Calculated properties

- Cu₂O(100) slab with 5.6 bridge-bonded OH per nm² (native Cu oxide model), reaction Mo(cht)(CO)3 → C10H7MoO3* + H* (by C-H scission; Mo(cht)(CO)3 = tricarbonyl(cycloheptatriene)molybdenum), A = 1.43 nm² per cell: r2SCAN+rVV10 d_TS(H–O) of the bond formed in the reaction 1.33 Å, d_TS(C–Cu) of the bond formed in the reaction 1.97 Å, C–H separation at the saddle point for the bond that breaks 1.34 Å, lower bound on the imaginary frequency along the reaction coordinate at the transition state 945 1/cm
- α-phase Al₂O₃(0001) surface after hydroxylation, with an areal density of bridging OH of 15.3 nm⁻², reaction O-H* + Ti(OiPr)4 → O-Ti(OiPr)3* + iPrOH (first ligand exchange), A = 1.37 nm² per surface cell: r2SCAN+rVV10 transition-state interatomic distance of the H–O bond made in the reaction 1.22 Å, transition-state interatomic distance of the Ti–O bond made in the reaction 2.19 Å, R(O-H) in the transition-state geometry, bond broken 1.18 Å, R(Ti-O) in the transition-state geometry, bond broken 2.24 Å, lower-bound estimate of the transition structure's imaginary frequency 660 1/cm
- non-crystalline HfO₂ with 6.7 surface OH groups per square nanometer, reaction C3H7O* + H* → iPrOH at a full inhibitor layer of isopropanol (bound by iPrOH + OH* → C3H7O* + H2O; 5.0 per nm²), A = 1.19 nm² per cell: r2SCAN+rVV10 (remark: one patch of a glass that a learned potential made) d_TS(H–O) of the bond formed in the reaction 1.24 Å, O–H separation at the saddle point for the bond that breaks 1.20 Å, O–Hf separation at the saddle point for the bond that breaks 2.26 Å, lower bound on the imaginary frequency along the reaction coordinate at the transition state 949 1/cm, zero-point vibrational energy correction to the reaction barrier -0.11 eV
- methylated amorphous SiO₂ as a model for SiOCH, with 2.8 Si–CH₃ nm⁻² and 1.4 OH nm⁻², reaction Hthd → thd* + H* (by O-H scission, opening one of the surface's Si-O bonds; Hthd = 2,2,6,6-tetramethyl-3,5-heptanedione (enol)), A = 1.45 nm² per cell: r2SCAN+rVV10 (remark: one patch of a glass that a learned potential made; the slab may have a lower form) d_TS(H–O) of the bond formed in the reaction 0.97 Å, d_TS(O–Si) of the bond formed in the reaction 1.65 Å, O–H separation at the saddle point for the bond that breaks 2.97 Å, O–Si separation at the saddle point for the bond that breaks 2.46 Å, lower bound on the imaginary frequency along the reaction coordinate at the transition state 84 1/cm
- hydroxylated monoclinic ZrO₂ (1̄11) surface with a bridging OH density of 4.5 nm⁻², reaction O-H* + MoOF4 → O-MoF4(OH)*, A = 1.33 nm² per cell: r2SCAN+rVV10 (remark: other bonds change too) d_TS(H–O) of the bond formed in the reaction 1.19 Å, d_TS(Mo–O) of the bond formed in the reaction 1.92 Å, O–H separation at the saddle point for the bond that breaks 1.27 Å, lower bound on the imaginary frequency along the reaction coordinate at the transition state 1668 1/cm
- amorphous WO₃ surface bearing 4.1 OH groups per square nanometer, a model of the native oxide on W metal, reaction pyridine → C5H4N* + H* (by C-H scission), A = 1.46 nm² per cell: r2SCAN+rVV10 (remark: one patch of a glass that a learned potential made) d_TS(H–O) of the bond formed in the reaction 1.16 Å, d_TS(C–W) of the bond formed in the reaction 2.45 Å, C–H separation at the saddle point for the bond that breaks 1.46 Å, lower bound on the imaginary frequency along the reaction coordinate at the transition state 1126 1/cm
- non-crystalline TiO₂ with 4.1 surface OH groups per square nanometer, reaction O-H* + MoO2(acac)2 → O-MoO(OH)(acac)2* (MoO2(acac)2 = bis(acetylacetonato)dioxomolybdenum), A = 1.46 nm² per cell: r2SCAN+rVV10 (remark: one patch of a glass that a learned potential made) d_TS(H–O) of the bond formed in the reaction 1.21 Å, d_TS(Mo–O) of the bond formed in the reaction 2.20 Å, O–H separation at the saddle point for the bond that breaks 1.20 Å, lower bound on the imaginary frequency along the reaction coordinate at the transition state 1271 1/cm
- bare TiN(100), reaction C2H5O* + H2 → EtOH + H* at a full inhibitor layer of ethanol (bound by EtOH → C2H5O* + ½ H2; 6.7 per nm²), 1.78 nm² cell: r2SCAN+rVV10 d_TS(H–O) of the bond formed in the reaction 1.23 Å, H-H distance at the transition state, for a bond that the reaction breaks 1.01 Å, lower bound on the imaginary frequency along the reaction coordinate at the transition state 836 1/cm
- β-Si3N4(0001) with 6.0 OH and 6.0 NH per nm², reaction C4H12NOSi* + H* → C4H13NOSi at a full inhibitor layer of bis(dimethylamino)dimethylsilane (bound by SiMe2(NMe2)2 + H* → SiC4H12N* + C2H7N; 2.0 per nm²), 1.50 nm² cell: r2SCAN+rVV10 (remark: the slab has a lower form) d_TS(H–O) of the bond formed in the reaction 1.96 Å, d_TS(N–Si) of the bond formed in the reaction 3.34 Å, N–H separation at the saddle point for the bond that breaks 1.02 Å, O–Si separation at the saddle point for the bond that breaks 2.53 Å, lower bound on the imaginary frequency along the reaction coordinate at the transition state 161 1/cm, zero-point vibrational energy correction to the reaction barrier 0.00 eV
- a-MoO₃ with 4.1 OH/nm² (Mo native oxide model), reaction OH* + H2 → H* + H2O, A = 1.46 nm² per cell: r2SCAN+rVV10 (remark: one patch of a glass that a learned potential made) d_TS(H–O) of the bond formed in the reaction 1.27 Å, d_TS(Mo–H) of the bond formed in the reaction 1.86 Å, H-H distance at the transition state, for a bond that the reaction breaks 0.93 Å, Mo–O separation at the saddle point for the bond that breaks 1.99 Å, lower bound on the imaginary frequency along the reaction coordinate at the transition state 605 1/cm, ZPE(TS) − ZPE(separated reactants) 0.13 eV
- non-crystalline Ta₂O₅ with 4.7 surface OH groups per square nanometer, reaction OH* + Hacac → acac* + H2O (Hacac = acetylacetone (enol)), A = 1.27 nm² per cell: r2SCAN+rVV10 (remark: one patch of a glass that a learned potential made; the slab has a lower form) d_TS(H–O) of the bond formed in the reaction 1.25 Å, d_TS(Ta–O) of the bond formed in the reaction 2.04 Å, O–H separation at the saddle point for the bond that breaks 1.16 Å, Ta–O separation at the saddle point for the bond that breaks 2.05 Å, lower bound on the imaginary frequency along the reaction coordinate at the transition state 351 1/cm, ZPE(TS) − ZPE(separated reactants) -0.01 eV